formula	system	method	remark	result
α-cristobalite SiO₂(101) surface with a single-silanol density of 4.9 nm⁻²	reaction O-SiMe3* + H2O → O-H* + SiMe3(OH) (inhibitor's displacement; following O-H* + SiMe3(NMe2) → O-SiMe3* + HNMe2; the grafted Si is bonded to one O of the surface), slab model with a 1.63 nm² lateral cell	r²SCAN+rVV10	-	net Bader charge of the reacting Si atom at the saddle point 3.01 e; net Bader charge of the reacting H atom at the saddle point 0.65 e
amorphous Si3N4 with 4.3 F and 4.3 NH per nm²	reaction RuO4 → RuO4* (with its Ru=O added across a bond of the surface's Si, which opens), 1.16 nm² cell	r²SCAN+rVV10	one patch of a glass that a learned potential made; the slab has a lower form	net Bader charge of the reacting Si atom at the TS 3.21 e; net Bader charge of the reacting N atom at the TS -1.77 e; net Bader charge of the reacting Ru atom at the TS 2.36 e; net Bader charge of the reacting O atom at the TS -1.05 e